Simulation summary

Crystal & Symmetry & Method & Direct absorption onset at α = 1 μm⁻¹ [eV] & Calculated onset energy in excess of the band gap E$_{g}$ [eV] & Direct absorption onset at α = 10 μm⁻¹ [eV] & α at 589 nm (direct transitions only) [per μm] & Photovoltaic efficiency limit of a 0.5 μm film from direct optical transitions [%] \\
\hline
K2Ag2ZrS4 & C222 & r2SCAN+rVV10 shifted to the HSE06 gap & 3.32 & 0.47 & 3.79 & 0.00 & 1.7 \\
Ga$_{7}$BN$_{8}$ & Cm & r2SCAN shifted to the HSE06 gap & 3.42 & 0.02 & 4.54 & 0.00 & 1.6 \\
CaRb$_{2}$Se$_{2}$ & Ibam & r2SCAN+rVV10 shifted to the HSE06 gap & 3.62 & 0.52 & 4.25 & 0.00 & 0.7 \\
RbCuFeP$_{2}$O$_{8}$ & P2$_{1}$/c & r2SCAN+U shifted to the HSE06 gap & 3.85 & 0.01 & 4.16 & 0.00 & 0.1 \\
C4H7O3N & Pc & r2SCAN+rVV10 shifted to the HSE06 gap & 6.84 & 0.14 & 7.08 & 0.00 & 0.0 \\
Hf$_{3}$Sr$_{2}$O$_{8}$ & C2/m & r2SCAN shifted to the HSE06 gap & 6.22 & 0.27 & 6.38 & 0.00 & 0.0 \\
ZnPb$_{2}$O$_{2}$I$_{2}$ & C2/m & r2SCAN+rVV10 shifted to the HSE06 gap & 3.26 & 0.13 & 3.78 & 0.00 & 2.4 \\
AuLaSrO$_{3}$ & Cmcm & r2SCAN shifted to the HSE06 gap & 3.61 & 0.25 & 4.51 & 0.00 & 0.8 \\
InMgCsF$_{6}$ & Imma & r2SCAN shifted to the HSE06 gap & 7.27 & 0.34 & 8.35 & 0.00 & 0.0 \\
PaCd$_{2}$TlO$_{6}$ & R3 & r2SCAN shifted to the HSE06 gap & 3.79 & 0.83 & 4.23 & 0.00 & 0.8 \\
TiLiBr4 & P2/m & r2SCAN+U+rVV10 shifted to the HSE06 gap & 2.95 & 0.15 & 3.80 & 0.00 & 2.6 \\
K$_{2}$CsF$_{3}$ & P-3m1 & r2SCAN shifted to the HSE06 gap & 7.97 & 0.10 & 8.73 & 0.00 & 0.0 \\